Computed values

formula & case & functional & remark & result \\
\hline
amorphous In-Ga-Zn oxide (In:Ga:Zn = 2:1:2) & O atom (bonded to 1 In and 2 Ga; 1.79 Å from the defect) at interstitial H (charge +1; as a hydroxyl; nearest metals Ga at 2.3 Å, Zn at 2.5 Å, In at 2.5 Å, Ga at 2.6 Å and Zn at 2.9 Å) & LAK on r2SCAN geometries & such values missed their lab check; a learned potential made the glass & quadrupole coupling C_Q of ¹⁷O 4.05 MHz \\
gaseous MoCl3Br2 & name: dibromotrichloromolybdenum & ωB97M-V//ωB97X-D3(BJ) & not checked against measurements & vertical electron affinity 3.90 eV; adiabatic electron affinity 4.46 eV; anion vertical detachment energy 4.58 eV \\
Al self-diffusion along the coincidence interface of Al(111) with Ti-terminated TiN(111) & surface cell ratio 13:12, misorientation 16.1°, ε1 = -1.7% and ε2 = -1.7% in TiN & RPBE & the same calculation in r2SCAN missed its lab check; an idealized interface & activation energy including any defect formation (along [-101]) 0.97 eV; activation energy including any defect formation (along [1-21]) 0.97 eV; activation energy in the easiest direction minus the bulk's -0.27 eV \\
the gas-phase reaction Mo(MeCp)(CO)2(NO) + C6H5OH → Mo(OC6H5)(CO)2(NO) + MeCpH & second reactant: a molecular model of a phenolic hydroxyl; surface modeled: an oxidised carbon mask, or a resist; MeCpH: 1-methylcyclopentadiene & ωB97X-D3(BJ) & - & activation entropy at 298 K and 1 bar (from separated reactants, singlet path) -180.9 J/(mol K); zero-point contribution to the activation enthalpy (from separated reactants, singlet path) -12.9 kJ/mol \\